Cu2SiS2Se (Imm2) by vdW-DF-cx -> calculated smallest direct gap 0.464 eV
In3Ga3S2Se4 (P3m1) by rVV10 -> lattice constant a 3.916 Å, lattice constant c 24.34 Å
Cs2HgClBr3 (100) (Immm), 8.2 Å thick film by DFT (LDA) -> ionization potential 5.31 eV
Fe4IrAl5 intermetallic, thin film exposing the (110) face, approximately 8 Å thick by BEEF-vdW -> density of states within about 0.2 eV of the Fermi level 0.767 states/eV per atom, spin polarisation near the Fermi level -49.58 %, largest spin moment on one atom 2.063 μB
barium zinc silicide BaZn2Si2 (I4/mmm), (100) facet, 4.4 Å thick film by PBEsol+D3 -> calculated band gap 0.00 eV
magnesium aluminum indium telluride MgAlInTe4 (Ama2) by hybrid DFT (HSE06) -> mean distance from In to its 4 nearest neighbours 2.819 Å
rubidium lithium vanadium sulfide Rb2LiVS4 (Fddd), (010) facet, 9.8 Å thick film by DFT-PBEsol -> surface energy 0.24 J/m²
Hf3Zr4CN6 (P1), neutral vacancy on the Zr sublattice (V_Zr) (site 1 of 4), 28-atom cell, chemical potentials of the pure elements by OFR2 (remark: doubtful: it includes the strain energy of another functional's geometry) -> formation energy 3.31 eV